Computed values

- ThInNaBr6 in P-31c, No. 163: r2SCAN+rVV10 volume 36.2 Å³/atom
- Ba8Au2Sb in Cm: DFT-r2SCAN volume 49.0 Å³/atom
- Be2PH in Pm: DFT-r2SCAN volume 11.1 Å³/atom
- PtIr4Ca2B4 in Fmmm, No. 69: DFT-r2SCAN volume 14.0 Å³/atom
- Au2AgPtCa4 in R-3m, No. 166: DFT-r2SCAN volume 23.1 Å³/atom
- IrNa2H2F8 in C2/m, No. 12: DFT-r2SCAN volume 11.4 Å³/atom
- ZnNi2As in P21/c, No. 14: DFT-r2SCAN volume 13.2 Å³/atom
- VMgY2O6 in R-3, No. 148: r2SCAN+U volume 11.1 Å³/atom